DFT results

compound, system, theory, remark, result
"Si(100)-(2×1), with one NH2 and one H on each dimer, and every NH2 on the same side of the row", "band of the twist of NH2 bonded to Hf and Si (one mode per cell) at the reacting site after the step N-H* + HfCl4 → N-HfCl3* + HCl, 1.2 nm² cell", rev-vdW-DF2, not checked against measurements; the product may have lower forms, "infrared intensity (per cell, field normal to the surface) 0.1 km/mol"
α-cristobalite SiO2(101) with a surface NH2 density of 4.9 nm⁻², "band of the C-H stretch of CH3 bonded to N (mixed with the antisymmetric C-H stretch of CH3 bonded to C; the higher in wavenumber of 2 such; 2 modes per cell) at the reacting site after the step N-H* + Hf(NEtMe)4 → N-Hf(NEtMe)3* + HNEtMe, 1.6 nm² cell", GGA-PBEsol, "not checked against measurements; one of several forms of this termination; the product may have lower forms; rough, from few k-points", "infrared intensity (per cell, summed over both in-plane directions) 14 km/mol"